First-principles data

[r²SCAN] Cd1 Pt1 Se1 Te1 in P4/mmm: DOS near EF (about ±0.2 eV) = 0.321 states/eV per atom, mean Fermi velocity ⟨vF⟩ = 9.929 10⁵ m/s
[LDA] calcite-type GaBO3 (remark: doubtful: it includes the strain energy of another functional's geometry): formation energy = -2.48 eV atom⁻¹
[LDA] LaAgSTe in P21/c: orientationally averaged effective hole mass (harmonic average) = 0.296 m_e
[SevenNet-l3i5+D3(BJ) (machine-learned potential)] I2 Mg1 in R-3m, -0.8% biaxial strain parallel to (0001): total energy per atom referenced to zero strain = 0.786 meV atom⁻¹, mean in-plane stress σ∥ (positive = tensile) = -0.473 GPa